## a-InGaZnO4 (cooling rate 270 K/ps), O atom (bonded to 2 In, 1 Ga and 1 Zn; 2.81 Å from the defect) at an O vacancy (charge +2; the missing O was bonded to 1 In, 1 Ga and 1 Zn; nearest metals Zn at 2.0 Å, In at 2.3 Å, Ga at 2.5 Å, Zn at 3.1 Å and In at 3.3 Å)
LAK on r²SCAN geometries results
remark: such values missed their lab check; a learned potential made the glass
¹⁷O C_Q: -2.71 MHz

## free-standing wurtzite (P6_3mc) ZnO(11-20) slab with 10 cation layers, adsorbate density 4 H2O/29 Å² on each face
r²SCAN+rVV10 results
remark: this method missed its lab check
surface energy σ (mean of both faces, relative to the crystal and free H2O at 0 K): -0.9 J m-2
ΔE_ads per H2O vs. the bare slab (exothermic if negative): -1.040 eV

## interstitial H near the monoclinic ZrO2(001)/amorphous SiO2 interface, 6.3 Å inside a-SiO2 from interface 1, coordinated by 1 O (q = +1) or 1 Si (q = -1)
HSE06 results
remark: one site in one model; its depth differs with its charge
total spin magnetic moment (q = -1): 0.00 Bohr magnetons
nearest-neighbor distance of the H atom, to Si, charge state -1: 1.483 Å
IAO partial charge on H (charge state -1): -0.20 e

## BHF2 on Mo(111)
detailed balance with unit sticking on RPBE//rev-vdW-DF2 results
remark: the same calculation in rev-vdW-DF2 missed its lab check on binding energies
desorption rate constant at 200 °C, log10(k/s⁻¹): 10.5
desorption rate constant at 300 °C, log10(k/s⁻¹): 11.6
desorption rate constant at 400 °C, log10(k/s⁻¹): 12.3

## wurtzite ZnO with 16.7% Li and 16.7% Sc on the cation sublattice, stress-free, Zn32Li8Sc8O48 SQS supercell, one configuration, monodomain
LDA results
remark: the same calculation in r2SCAN+rVV10 missed its lab check
piezoelectric charge coefficient (d33): 39.8 pm/V
piezoelectric charge coefficient (d31): -15.8 pm/V
piezoelectric charge coefficient (d15): -10.4 pm/V
effective piezoelectric coefficient d33,f of a clamped film along c: 16.52 pm/V

## Si36N22C28H54 model of a-SiCN:H at 39 at% H, reaction Si-C + HBr → Si-Br + H-C of one molecule with one Si-C bond, pre-reactive complex, one typical scissile bond (1.87 Å), attack at Si bearing 1 N and 3 C, leaving-group C attached to 2 H and 2 Si at 105°, 113° and 117° to the scissile bond
r²SCAN+rVV10 results
remark: the glass is a bond-switching model
net atomic charge on the attacked Si (Bader): 2.86 e
Bader charge of the leaving carbon: -1.46 e
Bader charge of the molecule-derived Br: -0.17 e
Bader charge of the transferred hydrogen: 0.16 e

## (2×2)-O_hcp/Ru(0001) at θ_O = 0.25, C atom (bonded to H and 2 N; C-N 1.34 Å) of intact adsorbed 1,2,4-triazole, coverage = 0.99/nm2
r²SCAN+rVV10 results
C–H bond length: 1.08 Å
height relative to the topmost heavy atom of the surface before adsorption: 1.9 Å

## formation of trigonal-bipyramidal [Zn(OH)(H2O)4]⁺(aq) from octahedral [Zn(OH)(H2O)5]⁺(aq) (both singlets), balanced with H2O(l)
LC-ωPBE-D3(BJ)/SMD//B3LYP-D4 with no outer waters results
remark: not checked against measurements
standard free energy change ΔG° at 25 °C: -8.6 kJ/mol

## Si(100)-(2×1):H with one H per dimer atom, aniline adsorbed, 1.18 nm² surface unit cell, gas-phase pressure of 10 Pa
transition-state theory on r²SCAN+rVV10 results
remark: not checked against measurements
log10 of the equilibrium fractional coverage by the intact molecule at 250 °C, ignoring reactions: -9.2

## alpha-alumina, substitutional fluorine impurity at the oxygen site adjacent to a substitutional magnesium impurity at the aluminum site, ground-state structure at each charge state q
HSE06 results
remark: the pair may not be bound; not checked against measurements
(0/2-) charge transition level above the VBM: 7.99 eV
pressure coefficient of ε(0/-2) − EV: 21 meV/GPa
d[EC − ε(0/-2)]/dP: 30 meV/GPa

## amorphous Si3N4, surface groups: 4.3 NH2/nm² + 4.3 NH/nm², reaction N-H* + MoO2Cl2 → N-MoO2Cl* + HCl at a full inhibitor layer of trichloro(propyl)silane (bound by Si(nPr)Cl3 + H* → SiC3H7Cl2* + HCl; 2.6 per nm²), 1.16 nm² surface unit cell, gas-phase pressure of 10 Pa
transition-state theory on HSE06-D3(BJ)//r²SCAN+rVV10 results
remark: not checked against measurements; from a constrained structure, not a true saddle; its edge-sharing tetrahedra may be unusually reactive; one patch of a glass that a learned potential made; the products lie above the transition state; the slab has a lower form; with estimated vibrations
lg(r_net / s⁻¹) per site, competing pathways excluded, T = 250 °C: -3.0
lg(r_net / s⁻¹) per site, competing pathways excluded, T = 400 °C: -2.4
lg(r_net / s⁻¹) per site, competing pathways excluded, T = 550 °C: -2.0

## GaN (gallium nitride), substitutional lead impurity at the gallium site, total magnetic moment 1 μB for q = 0 and 0 μB for q = -1
r2SCAN results
remark: one charge would lose its carrier to a band; such values missed their lab check
PL band width W(0 K) for hole capture by the -1 state: 0.43 eV